Computed values

Mg2AsCl (space group P4/mmm, No. 123) by PET-MAD-S 1.6 (machine-learned potential) => lowest optical phonon frequency at Γ (imaginary shown as negative) -40.11 cm⁻¹
AlAsSiSe (space group P3m1) by HSE06+D3 => lowest optical phonon frequency at Γ (imaginary shown as negative) 69.10 cm⁻¹
thortveitite-type indium disilicate, -2% uniaxial strain along [001] by PET-MAD-S 1.6 (machine-learned potential) => lowest optical phonon frequency at Γ (imaginary shown as negative) 105.4 cm⁻¹
L12 ZrRh3 (space group Pm-3m, No. 221) by LDA => lowest optical phonon frequency at Γ (imaginary shown as negative) 161.6 cm⁻¹
TiMoTaSe6 (space group P3m1, No. 156) by r²SCAN+rVV10 => lowest optical phonon frequency at Γ (imaginary shown as negative) 21.31 cm⁻¹
Ba2SeH2 (space group I4/mmm, No. 139), +1% biaxial strain in the (100) plane by HISS => lowest optical phonon frequency at Γ (imaginary shown as negative) 71.35 cm⁻¹
CsRbAu2Te2Se4 (space group C2), +1% uniaxial strain along [100], other dimensions held by r2SCAN => lowest optical phonon frequency at Γ (imaginary shown as negative) 14.29 cm⁻¹, average high-frequency dielectric constant 6.386, n_avg (long-wavelength limit, mean over directions) 2.527
Rb4HCl2Br (space group P2/m) by r2SCAN => lowest optical phonon frequency at Γ (imaginary shown as negative) 36.20 cm⁻¹, average high-frequency dielectric constant 2.362, n_avg (long-wavelength limit, mean over directions) 1.537
Zr2TiCu (space group P4/mmm, No. 123), +1% biaxial strain in the (100) plane by HSE06 => lowest optical phonon frequency at Γ (imaginary shown as negative) 116.6 cm⁻¹
CdZn2HgSeTe3 (space group Cm, No. 8), +2% biaxial strain in the (001) plane, other dimensions held by PET-OMAD-S+D3(BJ) (machine-learned potential) => lowest optical phonon frequency at Γ (imaginary shown as negative) 23.20 cm⁻¹
LaTeBr (space group P4/nmm, No. 129) by r2SCAN => lowest optical phonon frequency at Γ (imaginary shown as negative) 60.24 cm⁻¹, average κL at 300 K 2.372 W/(m·K), phonon thermal conductivity perpendicular to the c-axis at 300 K 2.506 W/(m·K), lattice thermal conductivity parallel to c (300 K) 2.104 W/(m·K), isotopically pure lattice thermal conductivity κ_pure at 300 K, averaged over x, y and z 2.391 W/(m·K)
1T-MnO2 (space group P-3m1) by rVV10 => lowest optical phonon frequency at Γ (imaginary shown as negative) 395.4 cm⁻¹
PbSnZn2Te4 (space group C2/m, No. 12) by PBEsol => lowest optical phonon frequency at Γ (imaginary shown as negative) 32.50 cm⁻¹
Cs3RbNa2Sb2 (space group P3m1, No. 156) by r2SCAN => lowest optical phonon frequency at Γ (imaginary shown as negative) 31.40 cm⁻¹
IrSiS (space group P2_1/c, No. 14) by PBEsol => lowest optical phonon frequency at Γ (imaginary shown as negative) 116.6 cm⁻¹, average high-frequency dielectric constant 14.87, average κL at 300 K 33.31 W/(m·K), isotopically pure lattice thermal conductivity κ_pure at 300 K, averaged over x, y and z 33.70 W/(m·K), n_avg (long-wavelength limit, mean over directions) 3.856
Heusler HfPd2Sn (space group Fm-3m, No. 225) by SevenNet-l3i5 (machine-learned potential) => lowest optical phonon frequency at Γ (imaginary shown as negative) 57.29 cm⁻¹